Simulation summary

Within r2SCAN+rVV10, zirconium niobium telluride (Zr2NbTe6) [C2/m] is found to have a 46 component of the elastic stiffness tensor in Voigt notation of 10.3 GPa.

Within r²SCAN, intermetallic Ca2Zn2Ga [C2/m] is found to have a CIE L* of 82, a CIELAB a* (+ red, − green) of -1, a yellowness (b*) of 8 and a CIELAB chroma C* of 8.

Within r2SCAN shifted to the HSE06 gap, lithium bismuth sulfide (Li3BiS3) [R-3] is found to have a n_o(589 nm) of 2.74 and a refractive index n_c at 589 nm of 2.79.

Cu5GaP [P4/mmm] was studied in r²SCAN, where its CIE L* equals 73, its CIELAB a* (+ red, − green) equals 2, its yellowness (b*) equals 4 and its CIELAB chroma C* equals 5.